yttrium bismuth selenide (Y3Bi2Se) [P-3m1, #164] / r2SCAN meta-GGA / density: 7.31 g cm⁻³ / decomposition energy (negative if stable): 19 meV/atom / atomisation energy per atom: 4.65 eV atom⁻¹ / DOS at E_F: 0.29 per eV per atom
Mn-Ni-Zn compound MnNi4Zn3 [I4/mmm, #139] / r2SCAN meta-GGA / density: 8.59 g cm⁻³ / decomposition energy (negative if stable): 30 meV/atom / atomisation energy per atom: 3.52 eV atom⁻¹ / DOS at E_F: 0.33 per eV per atom
PdCu4 [Cmmm] / r2SCAN meta-GGA / density: 9.83 g cm⁻³ / decomposition energy (negative if stable): 1 meV/atom / atomisation energy per atom: 4.02 eV atom⁻¹ / DOS at E_F: 0.29 per eV per atom
barium magnesium phosphide (BaMg5P4) [P-3m1, #164] / r2SCAN meta-GGA / density: 2.86 g cm⁻³ / decomposition energy (negative if stable): 31 meV/atom / atomisation energy per atom: 3.36 eV atom⁻¹
BaTe2O6 [Cmcm, #63] / r2SCAN meta-GGA / density: 6.12 g cm⁻³ / decomposition energy (negative if stable): -21 meV/atom / atomisation energy per atom: 4.30 eV atom⁻¹
VO(AsO4) (vanadyl arsenate) [Cc, #9] / r2SCAN meta-GGA / density: 3.91 g cm⁻³ / decomposition energy (negative if stable): -21 meV/atom / atomisation energy per atom: 4.97 eV atom⁻¹
BiSb3Te6 [R3m, #160] / rev-vdW-DF2 / density: 6.68 g cm⁻³ / decomposition energy (negative if stable): -1 meV/atom
Mg2C (magnesium methanide) [Fm-3m, #225] / r2SCAN meta-GGA / density: 2.53 g cm⁻³ / decomposition energy (negative if stable): 161 meV/atom / atomisation energy per atom: 3.52 eV atom⁻¹ [experiment: density = 2.503 g/cm³ (cubic)]
palladium zinc selenide (Pd5ZnSe) [P4/mmm, #123] / r2SCAN meta-GGA / density: 10.26 g cm⁻³ / decomposition energy (negative if stable): -15 meV/atom / atomisation energy per atom: 3.84 eV atom⁻¹ / DOS at E_F: 0.26 per eV per atom
La4CaSi3O13 [P63, #173] / r2SCAN meta-GGA / density: 5.12 g cm⁻³ / decomposition energy (negative if stable): -41 meV/atom / atomisation energy per atom: 6.84 eV atom⁻¹
Ca-La-Pt compound Ca3La3Pt4 [Amm2, #38] / r2SCAN meta-GGA / density: 8.37 g cm⁻³ / decomposition energy (negative if stable): 33 meV/atom / atomisation energy per atom: 5.07 eV atom⁻¹ / DOS at E_F: 0.73 per eV per atom
zirconium lead oxide (Zr5Pb3O) [P63/mcm, #193] / r2SCAN meta-GGA / density: 9.84 g cm⁻³ / decomposition energy (negative if stable): 39 meV/atom / atomisation energy per atom: 5.32 eV atom⁻¹ / DOS at E_F: 0.60 per eV per atom